Calculated properties

We ran r2SCAN+U on F$_6$GaNi [R-3, rhombohedral] and found that its ∂E$_g$/∂p is -4.4 meV/GPa, its calculated dE_g/d ln V is 0.18 eV, its calculated direct-gap volume deformation potential a$_V$ is 0.24 eV, its log-log slope of magnetic moment versus volume is -0.02 and its incompressibility K is 41.1 GPa.

When Cu$_2$Ga$_4$Mg [C2/m, monoclinic] is calculated with r2SCAN, the first-neighbor distance r(Cu–Cu) is 2.49 angstrom, the distance between the nearest copper and gallium atoms is 2.54 angstrom and the distance between the nearest magnesium and gallium atoms is 2.89 angstrom.